{"formula": "hexagonal lanthanum oxide", "case": "Zn_La defect, spin magnetic moments of 0 and 1 μB in charge states -1 and -2, respectively", "xc": "r²SCAN", "remark": "one charge is never the lowest (negative U); such values missed their lab check", "relaxation energy in charge state -1, from the equilibrium geometry of charge state -2 [eV]": 1.51}
{"formula": "monoclinic IGZO", "sg": "P2/m", "case": "P_O defect, ordered cation arrangement, O site bonded to 2 Ga and 2 Zn at 2.03 Å on average, net magnetization 1 μB (q = +2), 0 μB (q = +1)", "xc": "HISS", "remark": "one charge is never the lowest (negative U); such values missed their lab check", "relaxation energy in charge state +2, from the equilibrium geometry of charge state +1 [eV]": 1.04, "Huang–Rhys factor in charge state +2, starting from the geometry of charge state +1": 36, "ħΩ (charge +2, +2/+1 configuration coordinate) [meV]": 24, "relaxation energy in charge state +1, from the equilibrium geometry of charge state +2 [eV]": 1.15, "Huang–Rhys factor in charge state +1, starting from the geometry of charge state +2": 38, "ħΩ (charge +1, +2/+1 configuration coordinate) [meV]": 26}
{"formula": "bixbyite In2O3", "sg": "Ia-3", "case": "Al on In's site, on the In site with 6 O neighbours at a mean 2.18 Å, net spin 1 μB at charge +1 and 0 μB at charge 0, in a metastable form at charge +1", "xc": "HSE06", "remark": "from an extrapolated curve; such values missed their lab check", "relaxation energy in charge state +1, from the equilibrium geometry of charge state 0 [eV]": 0.73, "Huang–Rhys factor in charge state +1, starting from the geometry of charge state 0": 22}
{"formula": "beta-silicon nitride", "case": "H_i defect, total magnetic moment 0 μB for q = +1 and 1 μB for q = 0, metastable configuration at q = 0", "xc": "HSE06", "remark": "one charge is never the lowest (negative U); from an extrapolated curve; such values missed their lab check", "relaxation energy in charge state 0, from the equilibrium geometry of charge state +1 [eV]": 1.22, "Huang–Rhys factor in charge state 0, starting from the geometry of charge state +1": 22}